When ZnMnS2 [I-42d] is calculated with DFT-r2SCAN, the largest altermagnetic splitting is 0.15 eV and the lead of the best altermagnetic order over the best other is 50.9 meV per magnetic atom. We ran DFT-r2SCAN on Eu2IrIn [No. 225] and found that its largest atomic moment is 6.75 μB, its magnetisation is 0.00 T, its size of the spin polarisation at Fermi level is 0.0 % and its lead of parallel spins over the best other order is -9 meV per magnetic atom. We ran HSEsol on KBeAuS2 [Cmme] and found that its net magnetic moment is 0.00 μB/atom. When Co2BeSi [No. 225] (double counting: fixed, kelvin: 600) is calculated with PBEsol+DMFT at 600 K with a fixed double counting, the magnetic ions' share of the states at the poorer edge of the gap by DMFT, taken as 0 if there is no gap or a wide band sets it is 0.0 %. When ThCoIrSi2 [No. 129] (NM calculation) is calculated with DFT-r2SCAN, the density is 10.84 g/cm³, the cohesive energy is 6.31 eV/atom and the states at Fermi level is 0.838 per eV per atom. We ran r²SCAN+U on Mg2NiO2(BO3) [No. 55] and found that its lead of parallel spins over the best other order is -8 meV per magnetic atom. We ran DFT-PBE on MgB2H2 [P-3m1] and found that its density is 2.31 g/cm³, its energy above competing phases is 240 meV/atom and its cohesive energy is 3.65 eV/atom. We ran r²SCAN+rVV10 on Tl2HfCl6 [No. 14] and found that its density is 5.45 g/cm³, its energy above competing phases is -92 meV/atom and its cohesive energy is 3.98 eV/atom. As measured, Tl2HfCl6 (Fm-3m) has a density of 5.25 g/cm³.